InSb (Pmna), +3% uniaxial strain along [001] / PET-MAD-S 1.6 (machine-learned potential) / ΔE vs. the undeformed cell 3.889 meV atom⁻¹ / uniaxial stress (tension positive) 1.362 GPa
Ti4InN2S (P-6m2), -2.4% biaxial strain parallel to (11-20) / PET-OMat-S (machine-learned potential) / ΔE vs. the undeformed cell 15.69 meV atom⁻¹ / direction-averaged in-plane stress σip (positive for tension) -8.018 GPa
chalcostibite CuSbS2 (Pnma), -1.2% uniaxial strain along [010] / CHGNet 0.3.0+D3(BJ) (machine-learned potential) (remark: doubtful: it relaxed to a cell whose proportions differ from the given one's by over 8%) / ΔE vs. the undeformed cell 0.307 meV atom⁻¹ / uniaxial stress (tension positive) -0.382 GPa
Ga2Al4P5As (Cm), +1% biaxial strain parallel to (001) / PET-OMAD-S+D3(BJ) (machine-learned potential) / ΔE vs. the undeformed cell 1.688 meV atom⁻¹ / direction-averaged in-plane stress σip (positive for tension) 1.346 GPa